Computed values

r2SCAN predicts that In<sub>2</sub>AlN<sub>3</sub> (indium aluminum nitride) (space group I-4m2) has a cell volume per atom of 13.7 Å3/atom.